Calculated properties

a-InGaZnO4 obtained at a quenching rate of 3 K ps⁻¹, H atom (of a hydroxyl; nearest O at 0.984 and 1.84 Å; its O has Zn at 1.97 Å (which has 4 O), Zn at 2.05 Å (4 O), In at 2.22 Å (5 O)) at an O vacancy holding two H (charge +2; as one H on metal and a hydroxyl; the missing O was bonded to 3 Ga; nearest metals Ga at 1.6 Å, Ga at 2.1 Å, Ga at 2.7 Å, Ga at 2.9 Å and In at 3.4 Å) by LAK on r²SCAN geometries (remark: such values missed their lab check, which had only other elements; a learned potential made the glass; includes a lasting rearrangement of the glass) -> quadrupole coupling C_Q of ²H 0.238 MHz, field-gradient asymmetry η 0.01
AlH(NiPr2) → Al(NiPr2) + H (gas phase) by ωB97M-V//ωB97X-D3(BJ) (remark: not checked against measurements) -> bond dissociation energy at 0 K 1.60 eV
4H-SiC (P63mc), F-on-C substitution, ground-state configuration in each charge state by HSE06 (remark: not checked against measurements) -> change in formation energy at a hydrostatic volume change of -1.5% (charge 0) 130 meV, change in formation energy at a hydrostatic volume change of +1.5% (charge 0) -135 meV, change in formation energy at +2% biaxial strain in the (001) plane (charge 0) -154 meV, change in formation energy at -1% strain under uniaxial stress along [100] in the most favourable orientation (charge 0) -117 meV, change in formation energy at +1% strain under uniaxial stress along [100] in the most favourable orientation (charge 0) -82 meV
diamond (C), substitutional Cl, charge -2, spin 1/2, about Cs symmetry, nucleus: C with 4 C at 1.54 to 1.56 Å, 2.55 Å from the atom with the most spin, mean of 2 alike by r²SCAN on HSE06 geometries -> net spin on the atom (in its Voronoi cell) 0.010 electrons
hydrogenated amorphous silicon carbonitride (SiCN:H) with 39% H (modelled as Si36N22C28H54), one He atom, at one cell's bottleneck, centred 1.88 Å from the nearest atom of the undisturbed glass, closest contact He to H 2.17 Å by r²SCAN+rVV10 (remark: not checked against measurements; the glass is a bond-switching model) -> barrier to permeation (highest point of the easiest path through the glass, relative to the free gas) 0.12 eV, barrier to diffusion (highest point of the easiest path through the glass, relative to the lowest site) 0.15 eV, zero-point correction to the barrier to permeation 0.03 eV
otherwise H-terminated Si(001)-(2×1), reaction NH3(g) → NH2* + H* (dissociative adsorption) at the two atoms of one dimer (bare Ge and bare Ge), 2.36 nm² simulation cell by RPBE//r²SCAN+rVV10 (remark: r2SCAN+rVV10 missed its lab check on barriers) -> activation barrier (from the adsorbed state) 1.28 eV, transition-state energy (relative to the separated reactants) 0.60 eV, reverse barrier 1.21 eV
α-Al2O3 (R-3c), As-on-Al substitution, neutral defects at 1e20 cm⁻³ by PBEsol (partly with r²SCAN force constants) + T-matrix and Boltzmann transport (remark: the same calculation in r2SCAN missed its lab check) -> lattice thermal conductivity at 300 K (perpendicular to c) 28.0 W/(m K), lattice thermal conductivity at 300 K (along c) 27.8 W/(m K)
Sr-doped m-Hf0.25Zr0.75O2 (P21/c), 3.12 cat% Sr, with 1.56% compensating O vacancies, 0 GPa, Zr24Hf7SrO63 quasirandom supercell, single configuration by r²SCAN+rVV10 (remark: not checked against measurements) -> Hill bulk modulus 168 GPa, Hill shear modulus 90 GPa
gas-phase reaction SiMe3I → SiMe2I + Me by a collision-limit estimate on ωB97M(2)//PBE0-D3(BJ) (remark: not checked against measurements) -> log10 of an upper bound on the high-pressure rate constant in s⁻¹ (200 °C) -23.7, log10 of an upper bound on the high-pressure rate constant in s⁻¹ (300 °C) -16.3, log10 of an upper bound on the high-pressure rate constant in s⁻¹ (400 °C) -11.0
the first transition state in the aqueous cleavage of the Si-N bond of SiF3-NHSiH3 (a cluster model of silicon nitride) by H2PO4⁻, 3 further explicit waters, etchant at 1 mol/L, associative path; at this point: Si-O forms by B3LYP-D4/C-PCM -> Si-N distance (bond to the leaving group) 1.662 Å, magnitude of the imaginary frequency 32 cm-1, Si-O distance (forming bond) 3.109 Å, angle between the forming bond and the bond to the leaving group 64 degrees
S at the fcc Rh Σ7 (321)[-111] symmetric tilt GB, substitutional at a Rh site 1.0 Å from the GB plane, one solute per 0.81 nm² by r²SCAN (remark: this method missed its lab check) -> segregation energy from a substitutional site in bulk Rh (negative if bound) -0.91 eV
CH3I adsorbate on Ni-terminated δ-Ni2Si(100) (lattice axes b < a < c) by detailed balance with unit sticking on optB88-vdW//rev-vdW-DF2 (remark: the same calculation in rev-vdW-DF2 missed its lab check on binding energies) -> log10 of the desorption rate constant in s⁻¹ (200 °C) 4.4, log10 of the desorption rate constant in s⁻¹ (300 °C) 6.2, log10 of the desorption rate constant in s⁻¹ (400 °C) 7.5
gas-phase dissociative ionization e⁻ + EtCOOH → CH2C(O)OH⁺ (rearranged) + CH3 + 2 e⁻, parent molecule: propionic acid by r²SCAN-D4//ωB97X-D3(BJ) -> thermochemical threshold energy at 0 K 11.77 eV
methyl-functionalized amorphous SiO2 (model of SiOCH) with 2.8 Si-CH3/nm² and 1.4 OH/nm², inhibitor layer of (dimethylamino)dimethyl(3,3,3-trifluoropropyl)silane (bound by SiMe2(C2H4CF3)(NMe2) + H* → SiC5H10F3* + C2H7N), 1.45 nm² periodic slab model by HSE06-D3(BJ)//r²SCAN+rVV10 (remark: r2SCAN+rVV10 missed its lab check on layers' densities and losses; another form might fill its gaps; one patch of a glass that a learned potential made; the slab may have a lower form) -> reaction energy per added molecule (from 0 to 0.7 per nm²) -1.27 eV, reaction energy per added molecule (from 0.7 to 1.4 per nm²) 0.19 eV
gas-phase dissociative ionization e⁻ + Zn(CH2Ph)Cl → ZnCl⁺ + CH2Ph + 2 e⁻ by r²SCAN-D4//ωB97X-D3(BJ) (remark: not checked against measurements) -> thermochemical threshold energy at 0 K 11.54 eV
gas-phase abstraction Ru(PhEt)(chd) + H → Ru(cyclo[C(CHCH3)CHCHCHCHCH])(chd) + H2, PhEt: ethylbenzene, chd: 1,3-cyclohexadiene by r²SCAN-D4//ωB97X-D3(BJ) (remark: the same calculation in ωB97M-V missed its lab check on transition metals' reaction enthalpies) -> reaction enthalpy at 298 K -78.6 kJ/mol